r²SCAN run on an O vacancy with added 2 F near the interface of amorphous HfO2 on amorphous SiO2 (model 2), 1.0 Å into the amorphous HfO2 from interface 1 (remark: one site in one model; a lower structure may be missing; not checked against measurements) finished: binding energy of 2 F relative to free atoms (positive = bound), with the Fermi level at the valence band maximum of amorphous HfO₂ = 6.86 eV, total energy gain from adding 2 free F atoms, with the Fermi level in the middle of the gap of amorphous HfO₂ = 11.30 eV
HISS run on V_O–2F complex near the interface of a-La₂O₃ on a-SiO₂, z = 0.5 Å into amorphous La₂O₃, with z = 0 at interface 1 (remark: one site in one model; a nearby site is lower; a lower state of another sort isn't counted; a lower structure may be missing; not checked against measurements) finished: binding energy of 2 F relative to free atoms (positive = bound), with the Fermi level at the valence band maximum of amorphous La₂O₃ = 7.72 eV